{"compound": "titanium monosilicide (TiSi)", "space_group": "Pnma, No. 62", "system": "lanthanum impurity atoms dissolved, rich limits set by the pure elements or spontaneous vacancies, ignoring other compounds", "method": "optB86b-vdW on r²SCAN geometries", "remark": "the same calculation in r2SCAN missed its lab check; this route is in doubt", "equilibrium activation energy for diffusion by the Si vacancy mechanism, relative to its most stable site (Ti-rich limit) [eV]": 2.28, "Si-rich equilibrium activation enthalpy of diffusion via V_Si, with its most stable site as the zero of energy [eV]": 6.92}
{"compound": "iridium monosilicide (IrSi)", "space_group": "Pnma, No. 62", "system": "zinc impurity atoms dissolved, rich limits set by the pure elements or spontaneous vacancies, ignoring other compounds", "method": "optB86b-vdW on r²SCAN geometries", "remark": "the same calculation in r2SCAN missed its lab check", "equilibrium activation energy for diffusion by the Si vacancy mechanism, relative to its most stable site (Ir-rich limit) [eV]": 2.94, "Si-rich equilibrium activation enthalpy of diffusion via V_Si, with its most stable site as the zero of energy [eV]": 6.29}